According to r²SCAN, CaMgSe$_2$ in P4/mmm, #123 (-1.5% biaxial (100) strain at constant perpendicular cell length) has a calculated lowest direct band-gap energy E$_{dir}$ of 2.152 eV.

According to r²SCAN, Ca$_4$S$_5$Se$_3$Zn$_4$ in P3m1, #156 has a calculated lowest direct band-gap energy E$_{dir}$ of 1.789 eV.

At the r2SCAN+D3(BJ)-ATM+SOC level, AgHSZn in R$\bar{3}$m, #166 (lattice parameters set to NaZnSH values) shows a calculated lowest direct band-gap energy E$_{dir}$ of 2.442 eV.

At the r2SCAN+rVV10 level, CsScS2 in R-3m shows a calculated lowest direct band-gap energy E$_{dir}$ of 2.726 eV.

According to r2SCAN0, AsB$_5$N$_3$P in Imm2, #44 has a calculated lowest direct band-gap energy E$_{dir}$ of 2.115 eV.

At the B1WC level, geikielite (magnesium titanate) shows a calculated lowest direct band-gap energy E$_{dir}$ of 5.220 eV. In the lab, it shows a band gap of 3.7 eV (geikielite).

According to SCAN0, Ga$_2$In$_2$S$_5$Se in C2, #5 has a calculated lowest direct band-gap energy E$_{dir}$ of 1.965 eV.

At the r²SCAN level, Rb2NaInI4 in P2/m (+1.5% biaxial strain in the (100) plane, other dimensions held) shows a calculated lowest direct band-gap energy E$_{dir}$ of 3.267 eV.

According to HISS, CsH2I in Pmmn (+1.6% biaxial strain in the (001) plane) has a calculated lowest direct band-gap energy E$_{dir}$ of 5.870 eV.

According to GGA-PBEsol, Cd$_3$SeTe$_2$ in P$\bar{4}$m2, #115 has a calculated lowest direct band-gap energy E$_{dir}$ of 0.464 eV.

According to optB88-vdW, Sb$_2$SiZn in I$\bar{4}$2d, #122 ((100) biaxial strain, ε = -0.5%) has a calculated lowest direct band-gap energy E$_{dir}$ of 0.233 eV.

According to HSE, Ag$_3$AlGa$_2$O$_6$ in C2/m, #12 has a calculated lowest direct band-gap energy E$_{dir}$ of 2.498 eV.